Computed values

Calculations on a Br substitutional on S in trigonal HfZrCS (P-3m1, no. 164) (1 in 8) with SG4 yield a density of states within about 0.4 eV of the Fermi level of 0.257 states/eV per atom.
Calculations on trigonal NbMoSi2C4 (P3m1, no. 156) with DFT-HSE06 yield a density of states within about 0.4 eV of the Fermi level of 0.330 states/eV per atom.
Calculations on neutral Ti on the La site in tetragonal BaLaTi2O5 (P4/mmm, no. 123) (36-atom cell) with r²SCAN+SOC yield a density of states within about 0.4 eV of the Fermi level of 0.393 states/eV per atom.
With DFT-HSE06, we obtain for a neutral Mn vacancy in rhombohedral La2MnIr3 (R-3m, no. 166) (24-atom cell) a density of states within about 0.4 eV of the Fermi level of 0.494 states/eV per atom, a spin polarisation near the Fermi level of 5.17 %, a net spin moment of the cell of 11.46 μB and a largest spin moment on one atom of 4.098 μB.
With HSEsol, we obtain for the neutral H interstitial in rhombohedral La6TaO12 (R-3, no. 148) (38-atom cell) a density of states within about 0.4 eV of the Fermi level of 0.599 states/eV per atom.
Calculations on a Si substitutional on Al in hexagonal ZrPt3Al2 (P6_3/mmc, no. 194) (1 in 12) with DFT (LDA) yield a density of states within about 0.4 eV of the Fermi level of 0.425 states/eV per atom.
Calculations on trigonal Sc3CoAl3Sn2 (P31m, no. 157) with DFT-HSE06 yield a density of states within about 0.4 eV of the Fermi level of 0.299 states/eV per atom.
Calculations on a Ta substitutional on Ti in rhombohedral Hf2Nb2TiC5 (R3m, no. 160) (1 in 4) with rMS-RPBEl yield a density of states within about 0.4 eV of the Fermi level of 0.278 states/eV per atom.
With r²SCAN+rVV10+SOC, we obtain for tetragonal MgPd2Ag (P4/mmm, no. 123) a density of states within about 0.4 eV of the Fermi level of 0.305 states/eV per atom.
Calculations on tetragonal Ni2CuZn5 (I4/mmm, no. 139) with DFT-PBEsol yield a density of states within about 0.4 eV of the Fermi level of 0.397 states/eV per atom.
With DFT-HSE06, we obtain for a Bi substitutional on Al in Ta3AlC2 MAX phase (1 in 8) a density of states within about 0.4 eV of the Fermi level of 0.204 states/eV per atom.
Calculations on a S substitutional on Te in trigonal PdTe2 (P-3m1, no. 164) (1 in 36) with DFT-r2SCAN yield a density of states within about 0.4 eV of the Fermi level of 0.468 states/eV per atom.
Calculations on Cl substituting for B in Cr2B (I4/mcm) (25% Cl) with DFT-HSE06 yield a density of states within about 0.4 eV of the Fermi level of 0.568 states/eV per atom.
With optB88-vdW, we obtain for a Cu substitutional on Ni in tetragonal MnNiN2 (I-42d, no. 122) (1 in 8) a density of states within about 0.4 eV of the Fermi level of 0.706 states/eV per atom.
Calculations on a neutral Pt vacancy (next to 7 Mg, 1 Mn and 4 Pt) in orthorhombic Mg5MnPt6 (Immm, no. 71) (24-atom cell) with optB86b-vdW yield a density of states within about 0.4 eV of the Fermi level of 0.300 states/eV per atom, a spin polarisation near the Fermi level of -11.64 %, a net spin moment of the cell of 8.659 μB and a largest spin moment on one atom of 3.809 μB.
With vdW-DF2, we obtain for a Sb substitutional on Cr in tetragonal V2CrMn (P4/mmm, no. 123) (1 in 8) a density of states within about 0.4 eV of the Fermi level of 0.689 states/eV per atom.
Calculations on neutral As on the Co site in orthorhombic Sc5Co2As (Fmmm, no. 69) (32-atom cell) with HSEsol yield a density of states within about 0.4 eV of the Fermi level of 0.622 states/eV per atom.
With BEEF-vdW, we obtain for a neutral O vacancy (next to 1 Al) in orthorhombic Sr4MoAlO8 (Cmmm, no. 65) (28-atom cell) a density of states within about 0.4 eV of the Fermi level of 0.235 states/eV per atom, a spin polarisation near the Fermi level of 96.59 % and a net spin moment of the cell of 4 μB.
Calculations on Pd3Ag2Sn (C2/m) with r²SCAN+SOC yield a density of states within about 0.4 eV of the Fermi level of 0.285 states/eV per atom.
With DFT-r2SCAN, we obtain for neutral Mn on the Fe site in tetragonal Ti3MnFe2 (P4/mmm, no. 123) (24-atom cell) (remark: doubtful) a density of states within about 0.4 eV of the Fermi level of 0.497 states/eV per atom, a spin polarisation near the Fermi level of -51.82 % and a largest spin moment on one atom of 1.798 μB.
Calculations on HfO (P-62m) with SOGGA11 yield a density of states within about 0.4 eV of the Fermi level of 0.047 states/eV per atom.
With DFT-PBEsol, we obtain for the neutral C interstitial in tetragonal LaZnRhGe2 (I-4m2, no. 119) (25-atom cell) a density of states within about 0.4 eV of the Fermi level of 0.424 states/eV per atom.
Calculations on a neutral W-on-Nb antisite (next to 4 Nb and 4 W) in Nb3W4 (R-3m) (28-atom cell) with mTASK yield a density of states within about 0.4 eV of the Fermi level of 0.491 states/eV per atom.
With AM05, we obtain for the neutral H interstitial in tetragonal Pd14AuBi (P4/mmm, no. 123) (32-atom cell) a density of states within about 0.4 eV of the Fermi level of 1.340 states/eV per atom.
Calculations on a neutral Se vacancy (site 1 of 3) in triclinic Sc5GeSe5 (P-1, no. 2) (33-atom cell) with DFT-PBEsol (remark: doubtful: it relaxed to a cell whose proportions differ from the given one's by over 8%) yield a density of states within about 0.4 eV of the Fermi level of 0.387 states/eV per atom.
Calculations on a neutral Hf vacancy in tetragonal HfAlC2 (P4/mmm, no. 123) (32-atom cell) with DFT-PBEsol yield a density of states within about 0.4 eV of the Fermi level of 0.520 states/eV per atom.
Calculations on a neutral Ag vacancy in tetragonal Mg9AgIn2 (P4/mmm, no. 123) (48-atom cell) with DFT (LDA) yield a density of states within about 0.4 eV of the Fermi level of 0.389 states/eV per atom.
With DFT-PBEsol, we obtain for a neutral C vacancy (site 3 of 3) in triclinic Ti5TaC5 (P-1, no. 2) (33-atom cell) (remark: doubtful: it relaxed to a cell whose proportions differ from the given one's by over 8%) a density of states within about 0.4 eV of the Fermi level of 0.361 states/eV per atom.
With MS-B86bl, we obtain for rock-salt GaTe (Fm-3m, no. 225) a density of states within about 0.4 eV of the Fermi level of 0.379 states/eV per atom.
Calculations on a neutral Sc interstitial in Sc4GeSe3 (I4/mmm) (32-atom cell) with DFT (LDA) yield a density of states within about 0.4 eV of the Fermi level of 0.497 states/eV per atom.
Calculations on a neutral Au-on-Ag antisite (site 6 of 7) in AuAg14Zn (Amm2) (32-atom cell) with DFT-PBEsol yield a density of states within about 0.4 eV of the Fermi level of 0.256 states/eV per atom.
Calculations on a neutral O vacancy (next to 1 Mo, 1 Nb and 1 V) in orthorhombic VMo2NbO8 (Cmmm, no. 65) (24-atom cell) with r²SCAN+D3(BJ) (remark: not the ground state) yield a density of states within about 0.4 eV of the Fermi level of 0.280 states/eV per atom, a spin polarisation near the Fermi level of 27.05 %, a net spin moment of the cell of 6.016 μB and a largest spin moment on one atom of 1.539 μB.